- amorphous In-Ga-Zn oxide (In:Ga:Zn = 1:4:1), Ga atom (bonded to 5 O at 1.85 to 2.15 Å), defect-free, quenched sample 5: LAK on r²SCAN geometries (remark: such values missed their lab check; a learned potential made the glass) quadrupole coupling C_Q of ⁷¹Ga 13.2 MHz
- amorphous In-Ga oxide (In:Ga = 1:2), Ga atom (bonded to 5 O; to 6 O without the defect; 2.33 Å from the defect) at an O vacancy holding two H (charge +2; as one H on metal and a hydroxyl; the missing O was bonded to 3 Ga; nearest metals Ga at 2.0 Å, Ga at 2.1 Å, Ga at 2.3 Å, Ga at 2.8 Å and Ga at 3.1 Å): LAK on r²SCAN geometries (remark: such values missed their lab check; a learned potential made the glass) quadrupole coupling C_Q of ⁷¹Ga -16.9 MHz
- amorphous Ga-Zn oxide (Ga:Zn = 2:1), Ga atom (with a share of the trapped electrons; neighbours O at 1.85, 1.88 and 1.97 Å; nearest metal Ga at 2.65 Å; 1.42 Å from the defect) at an O vacancy (charge 0; the missing O was bonded to 2 Ga and 1 Zn; nearest metals Ga at 1.4 Å, Ga at 1.5 Å, Zn at 2.1 Å, Zn at 3.1 Å and Ga at 3.1 Å): HSE06 on r²SCAN geometries (remark: such values missed their lab check; a learned potential made the glass) quadrupole coupling C_Q of ⁷¹Ga 22.4 MHz, field-gradient asymmetry η 0.18
- amorphous In-Ga-Zn-O (In:Ga:Zn = 2:3:1), Ga atom (neighbours O at 1.86, 1.90, 1.91 and 1.99 Å; H at 1.63 Å; nearest metal Ga at 3.00 Å; 1.63 Å from the defect) at an O vacancy with one H 2.9 Å away (charge -1; as H on metal; the missing O was bonded to 2 In and 2 Ga; the metals nearest to the vacant site are Zn at 0.9 Å, In at 2.2 Å, In at 2.4 Å, Ga at 2.6 Å and Zn at 3.4 Å): r²SCAN (remark: such values missed their lab check; a learned potential made the glass; metals trap two of the electrons, and in HSE06 such forms are almost never as stable as charge +1) quadrupole coupling C_Q of ⁷¹Ga 10.7 MHz, field-gradient asymmetry η 0.84
- amorphous Ga2O3, Ga atom (bonded to 4 O; 3.76 Å from the defect) at an O vacancy holding two H (charge 0; as two H on metals; the missing O was bonded to 3 Ga; nearest metals Ga at 1.8 Å, Ga at 1.9 Å, Ga at 2.0 Å, Ga at 2.8 Å and Ga at 3.2 Å): HSE06 on r²SCAN geometries (remark: such values missed their lab check; a learned potential made the glass) quadrupole coupling C_Q of ⁷¹Ga 17.1 MHz
- a-InGaO (In:Ga = 1:5), Ga atom (bonded to 4 O at 1.81 to 1.88 Å) (the lower in coupling of 2 such), quenched, defect-free, sample ID 6: LAK on r²SCAN geometries (remark: such values missed their lab check; a learned potential made the glass; the sign means little, as η is near 1) quadrupole coupling C_Q of ⁷¹Ga -12.1 MHz
- a-GaZnO (Ga:Zn = 1:2), Ga atom (bonded to 4 O; 3.04 Å from the defect) at an O vacancy holding one H (charge -1; as H on metal; the missing O was bonded to 1 Ga and 2 Zn; nearest metals Zn at 1.5 Å, Ga at 1.6 Å, Zn at 1.9 Å, Ga at 3.2 Å and Zn at 3.2 Å): r²SCAN (remark: such values missed their lab check; a learned potential made the glass; metals trap two of the electrons, and in HSE06 such forms are almost never as stable as charge +1) quadrupole coupling C_Q of ⁷¹Ga 11.4 MHz, field-gradient asymmetry η 0.44
- a-GaZnO (Ga:Zn = 5:1), Ga atom (bonded to 4 O; 3.06 Å from the defect) at interstitial H (charge +1; as a hydroxyl; nearest metals Ga at 2.5 Å, Ga at 2.6 Å, Ga at 3.1 Å, Ga at 3.4 Å and Ga at 3.5 Å): r²SCAN (remark: such values missed their lab check; a learned potential made the glass; the sign means little, as η is near 1) quadrupole coupling C_Q of ⁷¹Ga 20.2 MHz, field-gradient asymmetry η 0.93
- a-GaZnO (Ga:Zn = 1:1), Ga atom (neighbours O at 1.82, 1.86 and 1.95 Å; H at 1.59 Å; nearest metal Zn at 2.95 Å; 1.59 Å from the defect) at an O vacancy holding one H (charge -1; as H on metal; the missing O was bonded to 2 Ga and 1 Zn; nearest metals Ga at 1.9 Å, Zn at 2.1 Å, Ga at 2.6 Å, Zn at 3.0 Å and Zn at 3.1 Å): HSE06 on r²SCAN geometries (remark: such values missed their lab check; a learned potential made the glass; metals trap two of the electrons) quadrupole coupling C_Q of ⁷¹Ga 20.3 MHz, field-gradient asymmetry η 0.61
- a-InGaO (In:Ga = 2:1), Ga atom (bonded to 4 O at 1.83 to 1.85 Å), quenched, defect-free, sample ID 4: r²SCAN with semicore states (remark: such values missed their lab check; a learned potential made the glass) quadrupole coupling C_Q of ⁷¹Ga 15.0 MHz
- amorphous Ga-Zn oxide (Ga:Zn = 1:5), Ga atom (bonded to 4 O; 3.76 Å from the defect) at an O vacancy holding one H (charge +1; as H on metal; the missing O was bonded to 1 Ga and 3 Zn; nearest metals Ga at 1.8 Å, Zn at 2.1 Å, Zn at 2.6 Å, Zn at 2.8 Å and Ga at 3.2 Å): HSE06 on r²SCAN geometries (remark: such values missed their lab check; a learned potential made the glass; the sign means little, as η is near 1) quadrupole coupling C_Q of ⁷¹Ga 9.5 MHz
- a-InGaO (In:Ga = 1:1), Ga atom (bonded to 4 O; 3.45 Å from the defect) at two interstitial H from a split H2 (charge 0; as one H on metal and a hydroxyl; the metals nearest to either H are In at 1.8 Å, Ga at 2.3 Å, In at 2.7 Å, In at 2.7 Å and In at 2.8 Å): r²SCAN (remark: such values missed their lab check; a learned potential made the glass) quadrupole coupling C_Q of ⁷¹Ga 15.0 MHz, field-gradient asymmetry η 0.37